Simulation summary

We ran r2SCAN shifted to the HSE06 gap on tetragonal Na2Zn2O3 [P43212] and found that its photon energy hν at the 1 per micron onset of direct absorption is 2.95 eV, its calculated optical absorption onset relative to Eg is 0.01 eV, its photon energy hν at the 10 per micron onset of direct absorption is 3.64 eV, its α_direct at λ = 589 nm is 0.00 per μm and its ideal solar cell efficiency for a 0.5 μm thick absorber with direct absorption only is 5.1 %. We ran r2SCAN+rVV10 shifted to the HSE06 gap on C16H14N4 [P-1] and found that its photon energy hν at the 1 per micron onset of direct absorption is 3.36 eV, its calculated optical absorption onset relative to Eg is 0.02 eV, its photon energy hν at the 10 per micron onset of direct absorption is 3.48 eV, its α_direct at λ = 589 nm is 0.00 per μm and its ideal solar cell efficiency for a 0.5 μm thick absorber with direct absorption only is 1.9 %. We ran r2SCAN+rVV10 shifted to the HSE06 gap on monoclinic LiGaBr3 [P21/m] and found that its photon energy hν at the 1 per micron onset of direct absorption is 4.22 eV, its calculated optical absorption onset relative to Eg is 0.02 eV, its photon energy hν at the 10 per micron onset of direct absorption is 4.34 eV, its α_direct at λ = 589 nm is 0.00 per μm and its ideal solar cell efficiency for a 0.5 μm thick absorber with direct absorption only is 0.0 %. We ran r2SCAN+rVV10 shifted to the HSE06 gap on monoclinic K3SbBr6 [P21/c] and found that its photon energy hν at the 1 per micron onset of direct absorption is 3.87 eV, its calculated optical absorption onset relative to Eg is 0.07 eV, its photon energy hν at the 10 per micron onset of direct absorption is 3.95 eV, its α_direct at λ = 589 nm is 0.00 per μm and its ideal solar cell efficiency for a 0.5 μm thick absorber with direct absorption only is 0.1 %. When triclinic C18H12N2O4Zn [P-1] is calculated with r2SCAN+rVV10 shifted to the HSE06 gap, the photon energy hν at the 1 per micron onset of direct absorption is 4.26 eV, the calculated optical absorption onset relative to Eg is 0.30 eV, the photon energy hν at the 10 per micron onset of direct absorption is 4.90 eV, the α_direct at λ = 589 nm is 0.00 per μm and the ideal solar cell efficiency for a 0.5 μm thick absorber with direct absorption only is 0.0 %. We ran r2SCAN+rVV10 shifted to the HSE06 gap on monoclinic C2H6CsF2Ga [C2/c] and found that its photon energy hν at the 1 per micron onset of direct absorption is 6.12 eV, its calculated optical absorption onset relative to Eg is 0.03 eV, its photon energy hν at the 10 per micron onset of direct absorption is 7.51 eV, its α_direct at λ = 589 nm is 0.00 per μm and its ideal solar cell efficiency for a 0.5 μm thick absorber with direct absorption only is 0.0 %. When monoclinic Na3TmBr6 [C2] is calculated with r2SCAN+rVV10 shifted to the HSE06 gap (remark: 4f levels left out), the photon energy hν at the 1 per micron onset of direct absorption is 6.00 eV, the calculated optical absorption onset relative to Eg is 0.19 eV, the photon energy hν at the 10 per micron onset of direct absorption is 6.17 eV, the α_direct at λ = 589 nm is 0.00 per μm and the ideal solar cell efficiency for a 0.5 μm thick absorber with direct absorption only is 0.0 %. We ran r2SCAN+rVV10 shifted to the HSE06 gap on tetragonal FrRbTl2Cl8 [I-4] and found that its photon energy hν at the 1 per micron onset of direct absorption is 3.85 eV, its calculated optical absorption onset relative to Eg is 0.00 eV, its photon energy hν at the 10 per micron onset of direct absorption is 4.17 eV, its α_direct at λ = 589 nm is 0.00 per μm and its ideal solar cell efficiency for a 0.5 μm thick absorber with direct absorption only is 0.2 %.